Computed values

Cu3CoS4 (I-42m) by r2SCAN -> formation energy -0.3 eV/atom